DFT results

## 4H-SiC, defect pair of a silicon antisite on the carbon site and vanadium at the silicon position, in its lowest form at each charge
HSE results
remark: not checked against measurements
lowest eigenvalue of the elastic dipole tensor in charge state 0 (positive for lattice expansion): 13.8 eV
second-largest principal component of the elastic dipole tensor for charge state 0 (positive if the defect expands the lattice): 29.0 eV
largest principal value of the elastic dipole tensor in charge state 0 (positive for lattice expansion): 29.3 eV